Simulation summary

Q: What does optB86b-vdW give for rhombohedral Bi2In2Te3Se2 (#166)?
A: The volume is 33 Å³/atom.

Q: What does r²SCAN give for monoclinic Cs2SnBiAs (#12)?
A: The density is 4.90 g/cm³, the energy above competing phases is 4 meV/atom and the cohesive energy is 2.47 eV/atom.

Task: estimate the r²SCAN result for tetragonal LaNiAsO (#129).
Answer: volume 17 Å³/atom

Q: What does r²SCAN give for inverse Heusler Fe2CoAl?
A: The calculated band gap is 0.0 eV.

Q: What does the Bethe-Salpeter equation (on r²SCAN's bands) give for LiNbO3-type zinc metatitanate (gap: HSE06)?
A: The binding energy of the lowest singlet exciton by the Bethe-Salpeter equation is 0.615 eV, the height of the first bright exciton above the lowest singlet is 101 meV, the separation of the lowest singlet from the first that isn't dark is 0.000 meV, the total oscillator strength of the first bright exciton is 1.25 per nm³, the best-polarised oscillator strength of the first bright exciton is 1.9 per nm³ and the height of the lowest singlet exciton above the lowest triplet is 107.0 meV.

Task: estimate the PBEsol, for the best-conducting or the mean polarisation result for orthorhombic MgIn2Te3 (#71) (wavelength: 1064, thickness: 10).
Answer: energy of the lowest plasmon for the best-conducting or the mean polarisation 1.36 eV

Q: What does r²SCAN+rVV10 give for tetragonal sodium tetrathiovanadate (#114)?
A: The magnetic moment is 0.0 μB/atom.

Task: estimate the r²SCAN result for tetragonal lithium aluminum bromide (#82).
Answer: highest vibration at Γ, without the longitudinal shift 396 cm⁻¹, strongest Raman line between 120 and 400 cm⁻¹ 206 cm⁻¹, scattering efficiency of the strongest Raman line between 120 and 400 cm⁻¹ 111.8 10⁻⁹ per cm and steradian, scattering efficiency of all the Raman lines between 120 and 400 cm⁻¹, longitudinal ones aside 119.4 10⁻⁹ per cm and steradian and share of the strongest Raman line between 120 and 400 cm⁻¹ in the spectrum's area 41 %

Q: What does isotropic Eliashberg theory in PBEsol give for cubic Li2IrGe (#216)?
A: The superconducting temperature by isotropic Eliashberg theory is 0.4 K.

Task: estimate the r²SCAN+rVV10 result for monoclinic Rb4O(CN2) (#12).
Answer: magnetic moment 0.0 μB/atom

Q: What does r²SCAN+rVV10 give for hexagonal V7CrB8P4 (#187)?
A: The volume is 10 Å³/atom.

Task: estimate the linear response in r²SCAN result for rhombohedral ScMo2B6 (#166).
Answer: electron-phonon coupling λ 0.28

Task: estimate the r²SCAN result for rhombohedral Ca2YAs2 (#166).
Answer: volume 32 Å³/atom

Task: estimate the r²SCAN+rVV10 result for orthorhombic Ca3GeBr2 (#71).
Answer: volume 28 Å³/atom

Task: estimate the r²SCAN result for fluorite-type strontium dichloride.
Answer: lowest optical vibration 140 cm⁻¹ and width of negative permittivity between 30 and 330 cm⁻¹ 88 cm⁻¹

Task: estimate the HSE06 result for monoclinic ZrSn6F16 (#15).
Answer: calculated band gap 5.0 eV

Q: What does derived from HSE06 and from r²SCAN's bands fitted to HSE06's (with spin-orbit coupling) give for monoclinic palladium dichloride (#12) (temperature: 300, bands: hse06, carriers: holes, doping: 19)?
A: The calculated band gap with spin-orbit coupling is 2.21 eV.

When SbBr3 (P212121) is measured, the static permittivity is 5.1 (at 3.75e8 Hz).
Task: estimate the r²SCAN+rVV10 result for SbBr3 (R-3).
Answer: static dielectric constant 10

Task: estimate the r²SCAN, of the electrons alone, at long wavelengths result for orthorhombic SrAcAlO4 (#63).
Answer: refractive index 1.972 and birefringence 0.009

Q: What does r²SCAN+rVV10 give for Cs2AuBi (Cmcm)?
A: The volume is 42 Å³/atom.

Task: estimate the r²SCAN result for IrSn4 (Ccce).
Answer: formation energy -0.1 eV/atom

Q: What does r²SCAN give for L12 MnPt3?
A: The root-mean-square Fermi velocity is 5.52 10⁵ m/s and the excess of the majority spin's squared plasma frequency over the minority's is 10.0 eV².

Task: estimate the r²SCAN result for LaAg2In (Fm-3m).
Answer: density 8.35 g/cm³, energy above competing phases 15 meV/atom, cohesive energy 3.42 eV/atom and states at Fermi level 0.36 per eV per atom

Task: estimate the r²SCAN result for ScSn2TaO6 (R3m).
Answer: formation energy -2.5 eV/atom